Compound, Space group, Theory, Result, measured
GaS4Sb, "I-4, tetragonal", r²SCAN+rVV10, total magnetic moment per atom 0.00 μB per atom, -
MgTe, "Fm-3m, cubic", r²SCAN+rVV10, volumetric mass density 4.85 g/cc; decomposition energy ΔE_d (compound minus competing phases) 36 meV atom⁻¹; E_coh per atom 3.15 eV/atom, "MgTe (phase not stated): cohesive energy 2.86 eV per atom (heats of formation); MgTe (wurtzite, P63mc): density 3.85 g/cm³"